DFT results

Q: What does transition-state theory on ωB97M-V//r2SCAN+rVV10 give for the reaction O-H* + IiPr → O* and (IiPr·H)* (IiPr = 1,3-diisopropylimidazol-2-ylidene) on SiOCH model surface of methylated a-SiO2 (2.8 Si-CH3/nm², 1.4 OH/nm²) (1.45 nm² supercell, gas pressure 10 Pa) (remark: r2SCAN+rVV10 missed its lab check on sticking probabilities; no saddle was found; one patch of a glass that a learned potential made; the product can fall back, so it assumes a further step that takes 1 s; the slab may have a lower form)?
A: The log10 of the net rate per site in s⁻¹, ignoring competing reactions (150 °C) is 2.2, the log10 of the net rate per site in s⁻¹, ignoring competing reactions (250 °C) is -1.1, the log10 of the net rate per site in s⁻¹, ignoring competing reactions (350 °C) is -3.3 and the log10 of the net rate per site in s⁻¹, ignoring competing reactions (450 °C) is -4.9.